| compound | space group | case | method | remark | result |
|---|---|---|---|---|---|
| gas-phase ion-pair dissociation e⁻ + SO2F → SO2⁺ + F⁻ + e⁻ | - | - | CCSD(T)//ωB97X-D3(BJ) | not checked against measurements | thermodynamic threshold (T = 0 K) 10.66 eV |
| amorphous SiO2 film surface with an areal OH density of 4.1/nm² | - | reaction O-H* + Ru(EtCp)2 → O-Ru(EtCp)* + EtCpH (Ru(EtCp)2 = bis(ethylcyclopentadienyl)ruthenium) at a full inhibitor layer of butyl(dimethylamino)dimethylsilane (bound by SiMe2(nBu)(NMe2) + H* → SiC6H15* + C2H7N; 2.1 per nm²), less one molecule per cell,, 1.45 nm² cell, gas at 10 Pa | transition-state theory on ωB97M-V//r2SCAN+rVV10 | not checked against measurements; one patch of a glass that a learned potential made; the separated products may be too high; the slab has a lower form; with estimated vibrations | Arrhenius activation energy for desorption of the gaseous product at 250 °C 1.30 eV; 250 °C desorption rate constant of the gaseous product, as log10(k/s⁻¹) 4.3 |
| bare (010) surface of NiSi (space group Pnma, b < a and b < c) | - | F atom (bonded to Si of the surface; one of 3 alike) of reacted NF3 (split into N (on Ni and Si) and 3 × F (on Si)), coverage 0.89 per nm² | r2SCAN+rVV10 | the thin slab distorts; the surface is metastable, as it has a lower form; other products may be lower | adsorbate–surface F–Si bond length 1.60 Å; perpendicular height above the outermost heavy atom of the adsorbate-free substrate 1.6 Å |
| Si-Ge bond oxidation in an aqueous medium with H2SO5 as the oxidizing agent (SiGe represented by a Si(GeH3)(OH)2-GeH3 cluster) | - | 3 further explicit waters, etchant at 1 mol/L, its parts already together, one-step oxidation | LC-ωPBE-D3(BJ)/SMD//B3LYP-D4 | this method missed its lab check; a structure keeps a stray imaginary mode | Gibbs energy of the transition state relative to the separated reactants (Si-O forms, Ge-O forms, Si-Ge breaks, O-O breaks and 2 H transfers, 25 °C) 110.1 kJ/mol |
| hydroxylated monoclinic HfO2(-111), with 2.3 terminal OH and 2.3 bridging OH per nm² | - | reaction OH* + EtSH → SEt* + H2O (surface group's replacement), 1.31 nm² cell | transition-state theory on rev-vdW-DF2//r2SCAN+rVV10 | not checked against measurements; the barrier may be largely the molecule's release from another site; the products lie above the transition state | log10 of the surface reaction rate constant in s⁻¹, starting from the adsorbed state, at 100 °C 9.4; log10 of the surface reaction rate constant in s⁻¹, starting from the adsorbed state, at 200 °C 10.2; log10 of the surface reaction rate constant in s⁻¹, starting from the adsorbed state, at 300 °C 10.7; log10 of the surface reaction rate constant in s⁻¹, starting from the adsorbed state, at 400 °C 11.1 |
| Xe–Re pair (neutral atoms, isolated) | - | lowest electronic state found, relative to the separate atoms | scalar-relativistic MP2 | not checked against measurements | interaction potential at an internuclear distance of 0.5 Å 4298.3 eV; interaction potential at an internuclear distance of 0.6 Å 2384.0 eV; interaction potential at an internuclear distance of 0.7 Å 1379.2 eV; interaction potential at an internuclear distance of 0.8 Å 823.2 eV; interaction potential at an internuclear distance of 0.9 Å 514.1 eV; interaction potential at an internuclear distance of 1 Å 330.9 eV |
| low-density a-InGaZnO4 model with ρ = 5.24 g·cm⁻³ | - | In atom (neighbours O at 2.12, 2.12, 2.15, 2.16 and 2.23 Å; nearest metal Zn at 3.19 Å; 3.91 Å from the defect) at an O vacancy holding one H (charge 0; as H on metal; the missing O was bonded to 1 In and 2 Zn; nearest metals Zn at 1.8 Å, In at 1.9 Å, Zn at 2.1 Å, Zn at 2.5 Å and Zn at 3.2 Å) | LAK on r2SCAN geometries | a learned potential made the glass; this form is never the stable one in HSE06 | s-orbital spin population in the atom's PAW sphere 0.002 electrons; p-orbital spin population in the atom's PAW sphere 0.001 electrons; atomic d spin population ρ_d within the PAW radius 0.000 electrons |
| oxygen vacancy near the SiO2/GaN(1-100) interface | - | 4.3 Å into the amorphous SiO2 from interface 2, at a site bonded to 2 Si, Fermi level at the VBM of GaN, against O2 molecules | HISS | one site in one model; not converged with the cell's size; not checked against measurements | E_form(q = +2) 0.25 eV |
| 3C-SiC | F-43m | Zn on Si's site, charge -2, no free-carrier scattering, 1e20 defects/cm³ | r2SCAN + T-matrix and Boltzmann transport | this method missed its lab check on dopants that give free carriers; the defect's scattering is probably a little low; may not be converged in the phonon mesh | κ_ph at T = 200 K 364 W/(m·K); κ_ph at T = 400 K 189 W/(m·K); κ_ph at T = 600 K 132 W/(m·K) |
| Si(100)-p(2×2) (clean, buckled dimers) | - | O atom (bonded to S, and to Si of the surface) of intact adsorbed SOCl2, coverage 0.85 per nm² | HSE06 ΔSCF on r2SCAN+rVV10 geometries | its lab check passed, but had no case like this; at best metastable, as a reacted form is lower; a bond of the surface opens; less sure, as electrons probably drifted into a level that the hole pulls down | O 1s core-electron binding energy (CEBE) from the adsorbate-free substrate's vacuum level on a scale anchored to one measured line 537.27 eV |
| bare W(110) | - | reaction HfCl4 → HfCl3* + Cl* at a full inhibitor layer of (dimethylamino)dimethyl(octyl)silane (bound by SiMe2(nOct)(NMe2) → SiC11H26N* + CH3*; 1.3 per nm²), 1.48 nm² cell | optB88-vdW//r2SCAN+rVV10 | not checked against measurements; from a constrained structure, not a true saddle; the top may be a constrained point on the way into the layer | ΔE_TS (vs. separated reactants) -0.16 eV; ΔE‡ shift of the TS level by the inhibitor (inhibited − uninhibited, best site on each) 2.29 eV |
| interstitial O near the interface of amorphous Al2O3 on amorphous InGaZnO4 | - | 0.5 Å into the amorphous InGaZnO4 from interface 1, bonded to 1 O at charge +2, bonded to 2 Ga + 1 Zn at charge -2 | HISS | one site in one model; the same calculation in HSE06 missed its lab check | effective correlation energy U for defect charge q = +1 0.19 eV |
| Rh3Bi2S2 | C2/m | r2SCAN structure, axes c < b < a | r2SCAN + SOC + Boltzmann transport with a constant mean free path | not checked against measurements | relative resistivity change in a transverse magnetic field (orbital effect, averaged over three axes, B times mean free path of 100 T nm) 1.4 %; relative resistivity change in a transverse magnetic field (orbital effect, averaged over three axes, B times mean free path of 1000 T nm) 55 %; orbital magnetoresistance with field parallel to current (average of three axes, B times mean free path = 100 T nm) 0.56 %; orbital magnetoresistance with field parallel to current (average of three axes, B times mean free path = 1000 T nm) 14 % |
| Ir | Fm-3m | jump of one solute Ru atom into a neighboring Ir vacancy, 2.72 Å jump with fractional vector 0, 0.5, 0.5 | r2SCAN + a wind-force scattering model | this method missed its lab check; not relaxed in its magnetic state; its sign is often wrong in transition metals | electron-wind coefficient K = Z*_wind ρ for current along the jump (negative for a push along the electron flow) 36 μΩ cm |
| substitutional Cr on the Hf site in freestanding 1T-HfS2 monolayer | - | - | rev-vdW-DF2 | depends on the cell's size; one charge is never the lowest in HSE06 (negative U); such values missed their lab check | (0/+) donor level above the valence band -0.68 eV; (0/+) donor level below the conduction band 1.90 eV; (+1/0) charge transition level relative to the vacuum level -7.20 eV |
| rutile TiO2 supercell (8 formula units) containing 1 oxygen vacancy and 2 Al substituting for Ti | - | lowest arrangement found, (110) film at +1% biaxial strain, space group Cm, the ideal rutile cell's axes a ≤ b | DFT-LDA | not checked against measurements; the cell is polar, so this may be a frozen ferroelectric's response; undoped rutile TiO2 comes out much too soft; includes local shifts around the defects | ionic polarisation using formal charges 10.7 μC/cm2 |
| gaseous Sn(SiH3) | - | name: (silyl)tin | binary-encounter-Bethe (BEB) theory on Hartree-Fock orbitals with an ωB97M-V threshold | not checked against measurements | maximum total ionisation cross section by electron impact 10.0 Å²; electron ionization (EI) cross-section peak energy 48 eV |
| non-crystalline In-Zn oxide of metal composition In:Zn = 1:2 | - | In atom (bonded to 5 O at 2.09 to 2.18 Å), defect-free, quenched sample 1 | HSE06 on r2SCAN geometries | such values missed their lab check, which had only other elements; a learned potential made the glass | C_Q(¹¹⁵In) 211 MHz |
| H–Li pair (neutral atoms, isolated) | - | lowest electronic state found, spin-unrestricted | scalar-relativistic ωB97M-V | unlike r2SCAN's | net number of unpaired electrons at 0.45 Å 2 |
| outward N diffusion at Ru(0001) | - | 1.7 N atoms/nm², from its most stable site 2.15 to 4.3 Å deep to that up to 2.15 Å deep | r2SCAN+rVV10 on rescaled rev-vdW-DF2 geometries | - | overall activation energy (no ZPE) 1.71 eV |
| pristine (100) surface of TiN | - | reaction ethanedithiol → C2H5S2* + H* (by S-H scission, with the H going to the surface's N; ethanedithiol = 1,2-ethanedithiol), 1.16 nm² cell, gas at 10 Pa | transition-state theory on rev-vdW-DF2//r2SCAN+rVV10 | this method missed its lab check on sticking probabilities; its electronic state is in doubt | log10(k/s⁻¹) from the adsorbed state at 250 °C 11.4 |
| hydroxylated (-111) surface of monoclinic ZrO2, with 4.5 bridging OH groups per nm² | - | tetrakis(ethylmethylamido)hafnium adsorbed, 1.33 nm² cell | r2SCAN+rVV10 | includes a rearrangement of the surface | adsorption-induced dipole moment per cell, positive if its positive end points away from the surface 0.18 e Å; ΔZPE for adsorption 0.22 eV; molar entropy of adsorption (harmonic) at 250 °C and 1 bar -324 J/(mol K) |
| CuAl2 | I4/mcm | Cr-for-Cu substitution (Cr(Cu)) | RPBE on r2SCAN geometries | - | Cr magnetic moment 2.18 Bohr magnetons |
| atomic N on the stepped Mo(321) surface | - | 1.8 N atoms/nm², most stable site | rev-vdW-DF2 | - | height of the nitrogen atom over the uppermost atoms of the pristine surface 0.02 Å; shortest N–Mo distance 2.04 Å; Bader charge of the nitrogen atom -1.24 e |
| amorphous In-Ga-Zn-O (In:Ga:Zn = 1:3:6) | - | Ga atom (bonded to 5 O at 1.83 to 2.05 Å), defect-free, quenched sample 4 | LAK on r2SCAN geometries | such values missed their lab check; a learned potential made the glass; the sign means little, as η is near 1 | C_Q (e²qQ/h) of ⁷¹Ga -16.5 MHz |
| Co atom at the Cu/Ta2N coincidence interface with Cu(111) parallel to Ta-terminated trigonal Ta2N(0001) | - | one solute atom per 0.72 nm², matched at 13:9 surface cells, rotated by 13.9°, Ta2N strained by -1.2% and -1.2% | GGA-PBEsol | the same calculation in r2SCAN missed its lab check; an idealized interface, with no sites tried inside the Ta2N; the conductor would break within itself first | change in Griffith work of interfacial separation per solute atom (Rice-Wang, negative if embrittling), solute on the copper fracture surface 0.39 eV |
| ZB GaN containing 12.5% lithium and 12.5% niobium (cation basis) | - | stress-free, one quasi-random Ga36Li6Nb6N48 cell | r2SCAN+rVV10 | - | V per cation 23.38 Å³ |
| the reaction SiH3OC(CH3)(CHC(CH3)(O))* → acac* + SiH3* on Si-terminated MnP-type RhSi(011) (axes b < a < c) | - | acac: acetylacetonate | r2SCAN+rVV10//rev-vdW-DF2 | the same calculation in rev-vdW-DF2 missed its lab check; a lower, chelated state may have been missed; DFT didn't follow the whole path | forward activation barrier from the adsorbed reactant 0.85 eV |
| zircon-type HfSiO4 | - | N-vacancy pair (N(O)–V(O)), charge 0, spin 1/2, about Cs symmetry, nucleus: Si with 4 O at 1.63 to 1.65 Å, 5.5 Å from the atom with the most spin | DD-PBE0 on HSE06 geometries | this charge is never the stable one | N↑ − N↓ in the atom's Voronoi cell 0.003 electrons |
| breakup of the free negative ion OsO3⁻ into OsO2⁻ and O fragments | - | - | ωB97M-V//ωB97X-D3(BJ) | not checked against measurements | ΔE of dissociation at 0 K 5.51 eV |
| rutile SnO2 | P4_2/mnm | diffusion of interstitial Ga, path: the lowest for long-range travel along one line, charge +3 | HSE06 hybrid DFT | not checked against measurements | migration energy 0.11 eV; pressure derivative of the migration barrier, dE_m/dP 2.2 Å³; strain derivative of the migration barrier for biaxial strain in the (001) plane (tensile positive) -23 meV/%; change in migration barrier per unit tensile strain, uniaxial stress along [100] -5 meV/% |
| Si–O bond-breaking reaction of SiF3-OSi(OH)3 (SiO2 cluster model) in water with NH2OH as the O-nucleophile | - | 3 further explicit waters, etchant at 1 mol/L, associative path | ωB97M-V/SMD//B3LYP-D4 | this method missed its lab check; the change with temperature is unreliable; a lower path may exist | ΔG‡ at 80 °C (maximum rise in G from the reactants or any prior minimum) 43.4 kJ/mol; per-bond log10 TST rate (rate in s⁻¹) for 1 M etchant at T = 80 °C 6.4 |